{"compound": "orthorhombic Mo3B", "space_group": "Cmcm, No. 63", "method": "DFT (PBE)", "density of states within about 0.2 eV of the Fermi energy [states/eV per atom]": 0.669}
{"compound": "trigonal ordered Cd0.25Mg0.75O", "space_group": "P3m1, No. 156", "method": "DFT (PBE)", "orientationally averaged effective hole mass (harmonic average) [m_e]": 1.199}